Formula & Symmetry & Theory & Remark & Result \\
\hline
KCrF$_6$ & R-3, No. 148 & r2SCAN+U & - & hull distance 0.0 meV atom⁻¹; ρ 3.10 g/cm^3 \\
CaScMg$_2$ & P4/mmm, No. 123 & DFT-r2SCAN & - & first-neighbor distance r(Sc–Mg) 3.14 Å; first-neighbor distance r(Ca–Mg) 3.42 Å \\
MnZnSn$_4$ & I4/mcm, No. 140 & DFT-r2SCAN & - & elastic constant C$_{11}$ 84.7 GPa; elastic constant C$_{12}$ 27.4 GPa; elastic constant C$_{13}$ 42.3 GPa; elastic constant C$_{33}$ 96.6 GPa; elastic constant C$_{44}$ 9.0 GPa; elastic constant C$_{66}$ 31.6 GPa \\
CaCo$_2$P$_2$ & I4/mmm, No. 139 & DFT-r2SCAN & - & imaginary dielectric function ε$_2$ (interband only) at 0.5 eV 25; imaginary dielectric function ε$_2$ (interband only) at 0.75 eV 23; imaginary dielectric function ε$_2$ (interband only) at 1 eV 17; imaginary dielectric function ε$_2$ (interband only) at 1.25 eV 13; imaginary dielectric function ε$_2$ (interband only) at 1.5 eV 17; imaginary dielectric function ε$_2$ (interband only) at 2 eV 15 \\
Ru$_2$RhGa$_3$ & P4/mmm, No. 123 & DFT-r2SCAN & - & L* 69; colour parameter a* -1; CIE b* -3; CIELAB chroma C* 3 \\
Ni$_9$Sn$_2$Ge & P4/mmm, No. 123 & DFT-r2SCAN & - & total spin moment (SOC included) 0.50 μB per formula unit \\
Sr$_3$ScNb$_2$O$_9$ & P-3m1, No. 164 & DFT-r2SCAN & - & imaginary dielectric function ε$_2$ (interband only) at 3 eV 0.10; imaginary dielectric function ε$_2$ (interband only) at 5 eV 3.6 \\
CuGe$_2$As$_3$ & Imm2, No. 44 & DFT-r2SCAN & metallic, and in good metals electrons carry most of the heat & B/G 1.72; v$_l$ 4.84 km s⁻¹; shear sound velocity 2.77 km s⁻¹; Debye-averaged speed of sound 3.07 km s⁻¹; θ$_D$ 327 K; κ$_{min}$ 0.73 W m-1 K-1 \\
La$_5$Sn$_2$Sb & I4/mcm, No. 140 & DFT-r2SCAN & - & La 5d orbital occupancy per atom 2.2; barycentre of the filled part of the La 5d band referenced to the Fermi energy -1.52 eV; La 4f orbital occupancy per atom 0.1; barycentre of the filled part of the La 4f band referenced to the Fermi energy -1.22 eV; Sn 5s orbital occupancy per atom 1.3; barycentre of the filled part of the Sn 5s band referenced to the Fermi energy -7.06 eV \\
K$_5$CuTeS$_2$ & P4/mmm, No. 123 & r2SCAN+rVV10 & - & calculated band-gap energy 1.8 eV \\
K$_3$TlBr$_6$ & P2$_1$/c, No. 14 & r2SCAN+rVV10 shifted to the HSE06 gap & - & static index of refraction (electronic only) 1.84; optical permittivity ε$_{opt}$ 3.39; refractive index at 589 nm 1.93; zero-frequency electronic birefringence Δn(0) 0.010; birefringence Δn at 589 nm 0.019; Abbe number (ν$_d$) 10 \\
Ba$_2$AuAl$_7$ & P4mm, No. 99 & DFT-r2SCAN & - & Ba 5p orbital occupancy per atom 5.9; barycentre of the filled part of the Ba 5p band referenced to the Fermi energy -13.29 eV; Au 5d orbital occupancy per atom 9.6; barycentre of the filled part of the Au 5d band referenced to the Fermi energy -5.24 eV; Al 3p orbital occupancy per atom 2.4; barycentre of the filled part of the Al 3p band referenced to the Fermi energy -2.78 eV \\